First-principles data

DFT (r2SCAN) run on Pd6Cu5Se in Immm finished: ratio of absorption cross-section to particle volume for a small sphere suspended in water at wavelengths of 400 to 700 nm = 18 μm²/μm³, ratio of absorption cross-section to particle volume for a small sphere suspended in water at wavelengths of 700 to 1350 nm = 4.1 μm²/μm³
DFT (r2SCAN) run on tetragonal PdCrO4 in I41md finished: ratio of absorption cross-section to particle volume for a small sphere suspended in water at wavelengths of 400 to 700 nm = 11 μm²/μm³, ratio of absorption cross-section to particle volume for a small sphere suspended in water at wavelengths of 700 to 1350 nm = 4.4 μm²/μm³
DFT (r2SCAN) run on hexagonal La2Ni12Si7 in P-6 finished: ratio of absorption cross-section to particle volume for a small sphere suspended in water at wavelengths of 400 to 700 nm = 20 μm²/μm³, ratio of absorption cross-section to particle volume for a small sphere suspended in water at wavelengths of 700 to 1350 nm = 6.0 μm²/μm³
DFT (r2SCAN) run on hexagonal Ti6AuAs2 in P-62m finished: ratio of absorption cross-section to particle volume for a small sphere suspended in water at wavelengths of 400 to 700 nm = 14 μm²/μm³, ratio of absorption cross-section to particle volume for a small sphere suspended in water at wavelengths of 700 to 1350 nm = 3.8 μm²/μm³
DFT (r2SCAN) run on tetragonal ScCoPt2 in P4/mmm finished: ratio of absorption cross-section to particle volume for a small sphere suspended in water at wavelengths of 400 to 700 nm = 8.9 μm²/μm³, ratio of absorption cross-section to particle volume for a small sphere suspended in water at wavelengths of 700 to 1350 nm = 5.1 μm²/μm³
r2SCAN+rVV10 run on Ni2RhSe6 in C2/m finished: ratio of absorption cross-section to particle volume for a small sphere suspended in water at wavelengths of 400 to 700 nm = 17 μm²/μm³, ratio of absorption cross-section to particle volume for a small sphere suspended in water at wavelengths of 700 to 1350 nm = 4.3 μm²/μm³
DFT (r2SCAN) run on monoclinic La2GeSi2 in C2/m finished: ratio of absorption cross-section to particle volume for a small sphere suspended in water at wavelengths of 400 to 700 nm = 17 μm²/μm³, ratio of absorption cross-section to particle volume for a small sphere suspended in water at wavelengths of 700 to 1350 nm = 5.2 μm²/μm³
DFT (r2SCAN) run on tetragonal PrPt3B in P4mm finished: ratio of absorption cross-section to particle volume for a small sphere suspended in water at wavelengths of 400 to 700 nm = 12 μm²/μm³, ratio of absorption cross-section to particle volume for a small sphere suspended in water at wavelengths of 700 to 1350 nm = 2.9 μm²/μm³
DFT (r2SCAN) run on orthorhombic LaPd3Ge in Cmcm finished: ratio of absorption cross-section to particle volume for a small sphere suspended in water at wavelengths of 400 to 700 nm = 17 μm²/μm³, ratio of absorption cross-section to particle volume for a small sphere suspended in water at wavelengths of 700 to 1350 nm = 5.3 μm²/μm³
DFT (r2SCAN) run on CaRhIrAs2 in I-4m2 finished: ratio of absorption cross-section to particle volume for a small sphere suspended in water at wavelengths of 400 to 700 nm = 19 μm²/μm³, ratio of absorption cross-section to particle volume for a small sphere suspended in water at wavelengths of 700 to 1350 nm = 7.3 μm²/μm³
DFT (r2SCAN) run on MgB in Fmmm finished: ratio of absorption cross-section to particle volume for a small sphere suspended in water at wavelengths of 400 to 700 nm = 29 μm²/μm³, ratio of absorption cross-section to particle volume for a small sphere suspended in water at wavelengths of 700 to 1350 nm = 4.3 μm²/μm³
r2SCAN+U run on LaMn3Ti4O12 in Im-3 finished: ratio of absorption cross-section to particle volume for a small sphere suspended in water at wavelengths of 400 to 700 nm = 6.0 μm²/μm³, ratio of absorption cross-section to particle volume for a small sphere suspended in water at wavelengths of 700 to 1350 nm = 1.7 μm²/μm³
DFT (r2SCAN) run on monoclinic Ba2PdZn2 in C2/m finished: ratio of absorption cross-section to particle volume for a small sphere suspended in water at wavelengths of 400 to 700 nm = 33 μm²/μm³, ratio of absorption cross-section to particle volume for a small sphere suspended in water at wavelengths of 700 to 1350 nm = 6.3 μm²/μm³
DFT (r2SCAN) run on orthorhombic LaMg7Zn5 in Imm2 finished: ratio of absorption cross-section to particle volume for a small sphere suspended in water at wavelengths of 400 to 700 nm = 10 μm²/μm³, ratio of absorption cross-section to particle volume for a small sphere suspended in water at wavelengths of 700 to 1350 nm = 2.5 μm²/μm³
DFT (r2SCAN) run on monoclinic La3Ni2Ga4 in C2/m finished: ratio of absorption cross-section to particle volume for a small sphere suspended in water at wavelengths of 400 to 700 nm = 15 μm²/μm³, ratio of absorption cross-section to particle volume for a small sphere suspended in water at wavelengths of 700 to 1350 nm = 4.9 μm²/μm³
DFT (r2SCAN) run on tetragonal HfPt2Ag in P4/mmm finished: ratio of absorption cross-section to particle volume for a small sphere suspended in water at wavelengths of 400 to 700 nm = 11 μm²/μm³, ratio of absorption cross-section to particle volume for a small sphere suspended in water at wavelengths of 700 to 1350 nm = 6.9 μm²/μm³
DFT (r2SCAN) run on orthorhombic Ag3In2Sn in Cmcm finished: ratio of absorption cross-section to particle volume for a small sphere suspended in water at wavelengths of 400 to 700 nm = 11 μm²/μm³, ratio of absorption cross-section to particle volume for a small sphere suspended in water at wavelengths of 700 to 1350 nm = 2.7 μm²/μm³
DFT (r2SCAN) run on orthorhombic RhGa2Sn in Cmcm finished: ratio of absorption cross-section to particle volume for a small sphere suspended in water at wavelengths of 400 to 700 nm = 12 μm²/μm³, ratio of absorption cross-section to particle volume for a small sphere suspended in water at wavelengths of 700 to 1350 nm = 3.7 μm²/μm³
DFT (r2SCAN) run on rhombohedral LaMg2Au4Zn in R-3m finished: ratio of absorption cross-section to particle volume for a small sphere suspended in water at wavelengths of 400 to 700 nm = 16 μm²/μm³, ratio of absorption cross-section to particle volume for a small sphere suspended in water at wavelengths of 700 to 1350 nm = 4.2 μm²/μm³
DFT (r2SCAN) run on tetragonal Y2Pt2Ag in P4/mbm finished: ratio of absorption cross-section to particle volume for a small sphere suspended in water at wavelengths of 400 to 700 nm = 21 μm²/μm³, ratio of absorption cross-section to particle volume for a small sphere suspended in water at wavelengths of 700 to 1350 nm = 5.7 μm²/μm³
DFT (r2SCAN) run on hexagonal titanium phosphide in P63/mmc finished: ratio of absorption cross-section to particle volume for a small sphere suspended in water at wavelengths of 400 to 700 nm = 14 μm²/μm³, ratio of absorption cross-section to particle volume for a small sphere suspended in water at wavelengths of 700 to 1350 nm = 7.3 μm²/μm³
DFT (r2SCAN) run on orthorhombic Mg8Pd2In3 in Cmmm finished: ratio of absorption cross-section to particle volume for a small sphere suspended in water at wavelengths of 400 to 700 nm = 14 μm²/μm³, ratio of absorption cross-section to particle volume for a small sphere suspended in water at wavelengths of 700 to 1350 nm = 2.9 μm²/μm³
DFT (r2SCAN) run on tetragonal ScZrV2Sb2 in I4mm finished: ratio of absorption cross-section to particle volume for a small sphere suspended in water at wavelengths of 400 to 700 nm = 16 μm²/μm³, ratio of absorption cross-section to particle volume for a small sphere suspended in water at wavelengths of 700 to 1350 nm = 5.1 μm²/μm³
DFT (r2SCAN) run on ScHfN2 in P63/mmc finished: ratio of absorption cross-section to particle volume for a small sphere suspended in water at wavelengths of 400 to 700 nm = 26 μm²/μm³, ratio of absorption cross-section to particle volume for a small sphere suspended in water at wavelengths of 700 to 1350 nm = 12 μm²/μm³